Simulation summary

bare Pt(111), reaction C6H17N2Si* → CH2* + C5H15N2Si* at a full inhibitor layer of bis(dimethylamino)dimethylsilane (bound by SiMe2(NMe2)2 → SiC6H17N2* + ½ H2; 1.2 per nm²), 1.67 nm² cell / r²SCAN+rVV10 / Si–C separation at the saddle point for the bond that breaks 2.04 Å / lower bound on the imaginary frequency of the transition state 337 cm-1 / zero-point energy correction to the activation energy -0.07 eV